crystal; symmetry; case; method; remark; result
Fr2WBr6; -; (111) film, about 12 Å thick (on the ordered crystal's own axes), with I for the outermost Br; HSE06; -; E_vac − E_F 4.3 eV
GaAlP2; C2; lead atom occupying an aluminum lattice site (site 2 of 3), 1 out of 9; r2SCAN; -; substitution energy 2.9 eV
Sc4Hf3ZrIr4Co4; P-43m; -; PBEsol; -; cell volume per atom 16 Å3/atom
SrB2C2; I4/mcm; (100) surface, 10.8 Å film; GAM; -; ionization potential (IP) 4.3 eV
Hf4BiAsP2; P-6m2; -; MACE-MPA-0 (machine-learned potential); -; "arithmetic mean of the Voigt and Reuss shear moduli 72.34 GPa; modulus of elasticity (Hill average) 183.1 GPa; second-order elastic constant C11 193.2 GPa; second-order elastic constant C12 79.39 GPa; second-order elastic constant C13 104.7 GPa; second-order elastic constant C33 213.0 GPa"
Sn3Si4C3; Cm; -; PET-MAD-S 1.6 (machine-learned potential); -; bulk modulus 112 GPa
Hf2TiCrN4; I-4m2; (100) surface, 8.8 Å film; r2SCAN; -; E_vac − E_F 2.5 eV
TiWN; I41md; -; r2SCAN; -; cell volume per atom 12 Å3/atom
ZrAu2Ga; -; (110) film, about 9 Å thick, with copper in place of the outermost gold; HSE06; -; calculated band gap 0.0 eV
In2Al4N5As; P3m1; neutral aluminum-site vacancy (site 2 of 4), 48-atom simulation cell, with respect to the elemental phases; LDA; doubtful: it includes the strain energy of another functional's geometry; ΔE_f 0.8 eV
Mg2CdZnSe4; I-42m; iodine atom occupying a selenium lattice site, 1 out of 16; MACE-MPA-0 (machine-learned potential); -; substitution energy 0.9 eV
InGa4P4Sb; Imm2; -; HSE06; -; "a-axis lattice constant 3.992 angstrom; b lattice parameter 20.23 angstrom; length of lattice vector c 5.654 angstrom; D_calc 4.649 g cm⁻³; average nearest-neighbor distance 2.415 angstrom; minimum interatomic distance 2.368 angstrom"
MgScPt; -; (001) film, about 8 Å thick (on the ordered crystal's own axes), with Hf for the outermost Sc; PBEsol; -; N(E) within ~0.2 eV of E_F 0.813 states/eV per atom
Ba2CoReO6; Fm-3m; neutral cobalt-site vacancy, 40-atom simulation cell, with respect to the elemental phases; r2SCAN; not the ground state; ΔE_f 0.7 eV
Ba3W2O9; R-3c; scandium atom occupying a barium lattice site, 1 out of 6; r2SCAN+D3(BJ)-ATM; doubtful: it includes the strain energy of another functional's geometry; substitution energy 2.8 eV
Ti2In2N; R-3m; neutral nitrogen interstitial, 35-atom simulation cell, with respect to the elemental phases; LDA; doubtful: it includes the strain energy of another functional's geometry; ΔE_f -0.5 eV